DFT results

Ag3O2(CO3)2 (P21/c) was studied in r2SCAN shifted to the HSE06 gap, where its calculated onset above band gap equals 0.29 eV, its onset of direct absorption at 10 per μm equals 1.23 eV, its direct absorption at 589 nm equals 2.8 per μm and its efficiency of an ideal solar cell 0.5 μm thick by direct absorption equals 22.7 %. Ba5V5O14 (C2) was studied in r2SCAN+U shifted to the HSE06 gap, where its calculated onset above band gap equals 0.02 eV, its onset of direct absorption at 10 per μm equals 2.07 eV, its direct absorption at 589 nm equals 19 per μm and its efficiency of an ideal solar cell 0.5 μm thick by direct absorption equals 23.0 %. BaSrMnSe3 (Pnma) was studied in r2SCAN+rVV10 shifted to the HSE06 gap, where its calculated onset above band gap equals 0.49 eV, its onset of direct absorption at 10 per μm equals 3.47 eV, its direct absorption at 589 nm equals 0.00 per μm and its efficiency of an ideal solar cell 0.5 μm thick by direct absorption equals 4.2 %. Within r2SCAN+U shifted to the HSE06 gap, CrP4O12 (C2/c) is found to have a calculated onset above band gap of 0.00 eV, an onset of direct absorption at 10 per μm of 0.81 eV and an efficiency of an ideal solar cell 0.5 μm thick by direct absorption of 24.2 %. Rb2Na3CuAs2 (P6_3/mmc) was studied in r2SCAN+rVV10 shifted to the HSE06 gap, where its calculated onset above band gap equals 0.65 eV, its onset of direct absorption at 10 per μm equals 2.19 eV and its efficiency of an ideal solar cell 0.5 μm thick by direct absorption equals 17.6 %. Ac2BiH3 (C2/m) was studied in r2SCAN shifted to the HSE06 gap, where its calculated onset above band gap equals 0.29 eV, its onset of direct absorption at 10 per μm equals 1.64 eV, its direct absorption at 589 nm equals 23 per μm and its efficiency of an ideal solar cell 0.5 μm thick by direct absorption equals 24.7 %. Within r2SCAN+rVV10 shifted to the HSE06 gap, Na2MgZnSb2 (Ibam) is found to have a calculated onset above band gap of 1.00 eV, an onset of direct absorption at 10 per μm of 2.43 eV, a direct absorption at 589 nm of 2.9 per μm and an efficiency of an ideal solar cell 0.5 μm thick by direct absorption of 10.9 %. NpI3Br (Cmcm) was studied in r2SCAN+rVV10 shifted to the HSE06 gap, where its calculated onset above band gap equals 0.21 eV, its onset of direct absorption at 10 per μm equals 2.47 eV, its direct absorption at 589 nm equals 1.8 per μm and its efficiency of an ideal solar cell 0.5 μm thick by direct absorption equals 18.9 %. Within r2SCAN+rVV10 shifted to the HSE06 gap, Sr2TeS (R-3m) is found to have a calculated onset above band gap of 0.69 eV, an onset of direct absorption at 10 per μm of 3.51 eV, a direct absorption at 589 nm of 0.00 per μm and an efficiency of an ideal solar cell 0.5 μm thick by direct absorption of 2.5 %. C8H14Cl4CuN4S2 (P-1) was studied in r2SCAN+rVV10 shifted to the HSE06 gap, where its calculated onset above band gap equals 0.10 eV, its onset of direct absorption at 10 per μm equals 5.02 eV, its direct absorption at 589 nm equals 1.5 per μm and its efficiency of an ideal solar cell 0.5 μm thick by direct absorption equals 14.8 %. Within r2SCAN+rVV10 shifted to the HSE06 gap, Na2Pb3PuS6 (C2/m) is found to have a calculated onset above band gap of 0.21 eV, an onset of direct absorption at 10 per μm of 2.03 eV, a direct absorption at 589 nm of 11 per μm and an efficiency of an ideal solar cell 0.5 μm thick by direct absorption of 26.7 %. Rb2LiSb (Cmcm) was studied in r2SCAN+rVV10 shifted to the HSE06 gap, where its calculated onset above band gap equals 0.27 eV, its onset of direct absorption at 10 per μm equals 2.32 eV, its direct absorption at 589 nm equals 5.8 per μm and its efficiency of an ideal solar cell 0.5 μm thick by direct absorption equals 23.8 %. AgIn5Te8 (P-42m) was studied in r2SCAN+rVV10 shifted to the HSE06 gap, where its calculated onset above band gap equals 0.09 eV, its onset of direct absorption at 10 per μm equals 2.20 eV, its direct absorption at 589 nm equals 9.8 per μm and its efficiency of an ideal solar cell 0.5 μm thick by direct absorption equals 29.7 %. Within r2SCAN+rVV10 shifted to the HSE06 gap, Rb2CdNp3S8 (Cm) is found to have a calculated onset above band gap of 0.08 eV, an onset of direct absorption at 10 per μm of 2.89 eV, a direct absorption at 589 nm of 0.00 per μm and an efficiency of an ideal solar cell 0.5 μm thick by direct absorption of 13.4 %. ZnGa2Te4 (P-42m) was studied in r2SCAN+rVV10 shifted to the HSE06 gap, where its calculated onset above band gap equals 0.18 eV, its onset of direct absorption at 10 per μm equals 2.46 eV, its direct absorption at 589 nm equals 5.0 per μm and its efficiency of an ideal solar cell 0.5 μm thick by direct absorption equals 26.7 %. Within r2SCAN shifted to the HSE06 gap, Ba7EuIr2O12 (R32) is found to have a calculated onset above band gap of 0.02 eV and an onset of direct absorption at 10 per μm of 1.20 eV.